Computed values

Compound  Case  Functional  Remark  Result
crystalline SiO₂ in the α-cristobalite form, (101) face, with 4.9 F atoms/nm²  ligand transfer F* + SiCl(CH3)3 → Cl* + SiF(CH3)3, which hands Cl to a top Si atom (originally bonded to 3 O and 1 F), 1.63 nm² surface cell  transition-state theory on HSE06-D3(BJ)//r2SCAN+rVV10  r2SCAN+rVV10 missed its lab check on barriers  log10 of the reaction rate per free site (s⁻¹) from the gas at 1 Torr and 150 °C -18.3; log10 of the reaction rate per free site (s⁻¹) from the gas at 1 Torr and 250 °C -14.7; log10 of the reaction rate per free site (s⁻¹) from the gas at 1 Torr and 350 °C -12.3; log10 k (k in s⁻¹) at 150 °C, starting from the adsorbed state -11.9; log10 k (k in s⁻¹) at 250 °C, starting from the adsorbed state -7.5; log10 k (k in s⁻¹) at 350 °C, starting from the adsorbed state -4.5
Si(100)-(2×1), with one H on each dimer atom  etch step (*Si)2(*SiH)SiH + H2O(g) → (*Si)2SiH(OH) + *SiH2 (H2O breaking the Si-Si dimer bond), 1.18 nm² cell  transition-state theory on r2SCAN+rVV10  this method missed its lab check on barriers  log10 of the reaction rate per free site (s⁻¹) from the gas at 1 Torr and 25 °C -16.5; log10 of the reaction rate per free site (s⁻¹) from the gas at 1 Torr and 250 °C -8.3; log10 of the reaction rate per free site (s⁻¹) from the gas at 1 Torr and 600 °C -3.8; log10 k (k in s⁻¹) at 25 °C, starting from the adsorbed state -10.8; log10 k (k in s⁻¹) at 250 °C, starting from the adsorbed state -1.2